Crystal & Case & Method & Remark & Result \\
\hline
α-cristobalite SiO$_2$(101) slab with single (Q3) silanols at a coverage of 4.9 nm⁻² & N atom (in C12H34HfN4; bonded to H, 2 C and Hf; donating an H bond to O; N-C 1.48 Å, N-Hf 2.30 Å) of reacted Hf(NEtMe)4 (turned into C12H34HfN4 (with H2 from the slab, on O)), surface coverage 0.61 nm⁻² & r2SCAN on r2SCAN+rVV10 geometries & other products may be lower & ground-state QTAIM charge of N -1.26 e; final-state Bader charge of N, including the core-hole charge -1.23 e; increase in the adsorbate's Bader electron population with the core hole (an overestimate of the charge transfer) 0.11 \\
β-Si$_3$N$_4$ & vacant N site adjacent to a substitutional C impurity at the Si site, charge state -1, at the N site coordinated by 3 Si at 1.73–1.74 Å & r2SCAN & the vacancy's electrons may be shared out unevenly & Bader charge on a single N atom at 3.8 Å from the defect centre -2.31 e; Bader charge on a single N atom at 4.2 Å from the defect centre -2.32 e; Bader charge on a single Si atom at 4.4 Å from the defect centre 3.08 e; Bader charge on a single Si atom at 5.1 Å from the defect centre 3.08 e \\
clean (010) face of orthorhombic NiSi (Pnma, shortest axis b) & N atom (bonded to H and 2 C, and to Si of the surface) of intact adsorbed HNEtMe, surface coverage 0.89 nm⁻² & r2SCAN on r2SCAN+rVV10 geometries & the thin slab distorts; the surface is metastable, as it has a lower form & ground-state QTAIM charge of N -1.38 e; final-state Bader charge of N, including the core-hole charge -1.32 e; increase in the adsorbate's Bader electron population with the core hole (an overestimate of the charge transfer) 0.37 \\
GaAs & H interstitial adjacent to a substitutional N impurity at the As site, charge +1, atom: N with 1 H at 1.03 Å and 3 Ga at 2.07 Å, part of the defect & r2SCAN & - & N Bader charge q (ground state) -1.28 e \\
clean (10$\bar{1}$0)-oriented AlN surface & N atom (in C4H12NSi; bonded to 2 C and Si, and to Al of the surface) of reacted SiMe2(NMe2)2 (split into C4H12NSi (on Al and N) and C2H6N (on Al)), surface coverage 1.08 nm⁻² & r2SCAN on r2SCAN+rVV10 geometries & other products may be lower & ground-state QTAIM charge of N -1.55 e; final-state Bader charge of N, including the core-hole charge -1.36 e; increase in the adsorbate's Bader electron population with the core hole (an overestimate of the charge transfer) 0.17 \\
clean (100)-oriented MgO surface & N atom (bonded to 2 C and Zr, and to Mg of the surface; one of 3 alike) of intact adsorbed ZrCp(NMe2)3, surface coverage 0.71 nm⁻² & r2SCAN on r2SCAN+rVV10 geometries & a bond of the surface opens & ground-state QTAIM charge of N -1.32 e; final-state Bader charge of N, including the core-hole charge -1.23 e; increase in the adsorbate's Bader electron population with the core hole (an overestimate of the charge transfer) 0.13; peak-to-peak variation of the initial-state nitrogen 1s shift among like atoms 0.24 eV \\
Ir(111)-(2×2) with 0.25 ML of O in fcc sites & N atom (in C6H19N3Si; bonded to 2 C and Si, and to Ir of the surface) of reacted SiH(NMe2)3 (rearranged), surface coverage 0.98 nm⁻² & r2SCAN on r2SCAN+rVV10 geometries & other products may be lower & ground-state QTAIM charge of N -1.40 e; final-state Bader charge of N, including the core-hole charge -1.29 e; increase in the adsorbate's Bader electron population with the core hole (an overestimate of the charge transfer) 0.47 \\
4H-SiC & substitutional P impurity at the Si site adjacent to a substitutional N impurity at the C site, 4H polytype, charge 0, on the C site with 4 Si at 1.88 to 1.90 Å and the Si site with 4 C at 1.88 to 1.89 Å, atom: N with 3 Si at 1.78 Å, part of the defect & r2SCAN & - & N Bader charge q (ground state) -2.27 e \\
(001)-oriented monoclinic HfO$_2$ between (001)-oriented Ti$_3$AlC electrodes & added N atom (bonded to 2 Al at 2.00 Å, 3 Ti at 2.14 to 2.27 Å and 1 Hf at 2.75 Å; 0.4 Å outside the electrode's outer plane) at interstitial N (0.4 Å outside the electrode's outer plane) in a stack & r2SCAN & one small model of the interface; the stack's own moments are left out & ground-state QTAIM charge of N -2.20 e \\
clean (100)-oriented TiN surface & surface N atom (bonded to 5 Ti, and to Mo of the adsorbate; 0.1 Å above the adsorbate-free surface's top heavy atom) beside intact adsorbed MoCl5, surface coverage 0.86 nm⁻² & r2SCAN on r2SCAN+rVV10 geometries & may be in another magnetic state; may include a change of magnetic state & final-state Bader charge of N, including the core-hole charge -1.51 e \\
bare Mo(110) slab & N atom (bonded to 2 C and Ta; one of 2 alike) of intact adsorbed Ta(NMe2)5, surface coverage 0.89 nm⁻² & r2SCAN on r2SCAN+rVV10 geometries & partly dissociated, with a bond stretched by over 18%; at best metastable, as a reacted form is lower & ground-state QTAIM charge of N -1.25 e; peak-to-peak variation of the initial-state nitrogen 1s shift among like atoms 0.25 eV \\
Ru(0001), with a quarter layer of O in hcp hollows (2×2) & N atom (in C3H9AlN; bonded to 3 C and Al) of reacted AlH3(NMe3) (split into C3H11AlN (on O and Ru) and H (on Ru)), coverage 0.99 per nm² & r2SCAN on r2SCAN+rVV10 geometries & other products may be lower; the hole is probably overscreened in this small cell & final-state Bader charge of N, including the core-hole charge -1.21 e; increase in the adsorbate's Bader electron population with the core hole (an overestimate of the charge transfer) 0.33 \\
bare Co(0001) & N atom (bonded to 2 H and C, and to Co of the surface) of intact adsorbed aniline, coverage 1.19 per nm² & r2SCAN on r2SCAN+rVV10 geometries & - & ground-state QTAIM charge of N -1.27 e; final-state Bader charge of N, including the core-hole charge -1.30 e; increase in the adsorbate's Bader electron population with the core hole (an overestimate of the charge transfer) 0.66 \\
bare CoSi$_2$(111) slab whose topmost trilayer is Si–Co–Si & N atom (bonded to O, and to 2 Si and Co of the surface) of intact adsorbed NO, surface coverage 0.91 nm⁻² & r2SCAN on r2SCAN+rVV10 geometries & - & ground-state QTAIM charge of N -1.08 e; final-state Bader charge of N, including the core-hole charge -0.97 e; increase in the adsorbate's Bader electron population with the core hole (an overestimate of the charge transfer) 0.69 \\
amorphous Al$_2$O$_3$ with a surface OH density of 7.2 nm⁻² & N atom (bonded to 2 C and Si, and to Al of the surface) of intact adsorbed trimethyl(pyrrolidino)silane, surface coverage 0.90 nm⁻² & r2SCAN on r2SCAN+rVV10 geometries & one small patch, and a learned potential made the glass; the surface is metastable, as it has a lower form; a bond of the surface opens & ground-state QTAIM charge of N -1.51 e; final-state Bader charge of N, including the core-hole charge -1.31 e; increase in the adsorbate's Bader electron population with the core hole (an overestimate of the charge transfer) 0.11 \\
amorphous HfO2 with 6.7 OH per nm² & N atom (bonded to 2 H and C, and to Hf of the surface; donating an H bond to O) of intact adsorbed aniline, coverage 0.84 per nm² & r2SCAN on r2SCAN+rVV10 geometries & one small patch, and a learned potential made the glass & ground-state QTAIM charge of N -1.32 e; final-state Bader charge of N, including the core-hole charge -1.30 e; increase in the adsorbate's Bader electron population with the core hole (an overestimate of the charge transfer) 0.18 \\